DFT results

DFT (r2SCAN) gives BaSrAl$_{4}$S$_{8}$ [C222, orthorhombic] a mean interatomic distance between strontium and its 8 nearest neighbouring atoms of 3.173 angstrom.
DFT (r2SCAN) gives SrPb$_{3}$Ge$_{2}$Se$_{8}$ [C2, monoclinic] a mean interatomic distance between strontium and its 8 nearest neighbouring atoms of 3.275 angstrom and a mean interatomic distance between lead and its 8 nearest neighbouring atoms of 3.298 angstrom.
DFT-PBEsol gives BaSr$_{3}$Sn$_{2}$O$_{8}$ [Cm, monoclinic] a mean interatomic distance between strontium and its 8 nearest neighbouring atoms of 2.722 angstrom and a mean interatomic distance between barium and its 8 nearest neighbouring atoms of 2.786 angstrom.